DFT results

α-cristobalite SiO2(101) with 4.9 single silanols per nm², band of the C-C stretch of CH3 bonded to C (mixed with the N-C stretch of CH3 bonded to N; the higher in wavenumber of 2 such; 3 modes per cell) at the reacting site after the step O-H* + Hf(NEtMe)4 → O-Hf(NEtMe)3* + HNEtMe, 1.6 nm² cell by rev-vdW-DF2 (remark: the product may have lower forms) -> mean bond distance of the stretching bonds 1.527 Å